{"formula": "AlPO4 (aluminum phosphate)", "sg": "I-4", "case": "T/K = 300", "xc": "DFT (r2SCAN)", "a-axis lattice thermal conductivity of a single 100 nm grain [W m⁻¹ K⁻¹]": 8.6, "lattice thermal conductivity along the b axis within a single 100 nm grain [W m⁻¹ K⁻¹]": 8.6, "c-axis lattice thermal conductivity of a single 100 nm grain [W m⁻¹ K⁻¹]": 6.0}
{"formula": "GeIrLaO", "sg": "P4/nmm", "xc": "DFT (r2SCAN)", "unsigned quadrupole coupling constant (QCC) of Ir [MHz]": 336, "highest-frequency Ir NQR line [MHz]": 168}
{"formula": "AlSb3Sr3", "sg": "Cmce", "xc": "r2SCAN + spin-orbit coupling", "remark": "The undoped crystal's own electrons and holes change the coefficient by 10 μV/K or more up to 10¹⁹ per cm³ at 900 K, and the second set's often at heavier doping and lower temperature too. Those values hang on the gap, and on giving electrons and holes the same relaxation time. r2SCAN usually makes a gap too narrow. HSE06 gives these bands a gap of 0.83 eV", "Seebeck coefficient α at 300 K without doping [uV/K]": -118}
{"formula": "YB12 (111) covered by Nb3B2 (111)", "xc": "r2SCAN+rVV10", "remark": "the work of separation and contact potential missed their lab checks", "work function of Nb3B2 minus that of YB12 [eV]": -0.94}
{"formula": "Au2BiGe", "sg": "Pmmn", "xc": "DFT (r2SCAN)", "gold electric field gradient (V_zz) [×10²¹ V/m²]": -13.9, "EFG asymmetry parameter η at the Au site": 0.38, "unsigned quadrupole coupling constant (QCC) of Au [MHz]": 183, "highest-frequency Au NQR line [MHz]": 93.9}
{"formula": "CoV7", "sg": "I4/mmm", "xc": "DFT (r2SCAN)", "bulk modulus B [GPa]": 189}
{"formula": "MgO6Pd2Pt", "sg": "Cmmm", "xc": "HSE06 + spin-orbit coupling", "intrinsic Seebeck coefficient at 300 K with DOS scattering [uV/K]": -239, "intrinsic Seebeck coefficient at 600 K with DOS scattering [uV/K]": 21, "intrinsic Seebeck coefficient at 900 K with DOS scattering [uV/K]": 142}
{"formula": "BiCoLa3", "sg": "Pm-3m", "xc": "r2SCAN+rVV10", "lanthanum electric field gradient (V_zz) [×10²¹ V/m²]": 7.56, "unsigned quadrupole coupling constant (QCC) of La [MHz]": 37.7, "highest-frequency La NQR line [MHz]": 8.07}